Simulation summary

[r²SCAN+SOC] rhombohedral Hf2W2C3 (R-3m), substitutional P impurity at the C site (next to 3 Hf and 3 W), 1/12 substitution (remark: doubtful: it includes the strain energy of another functional's geometry): energy of substitution = 1.57 eV
[PBEsol] triclinic Ge2SnSiO8 (P1), neutral O vacancy (site 7 of 8), 36-site supercell, all Δμ = 0 relative to the elemental phases: ΔE_f = 3.40 eV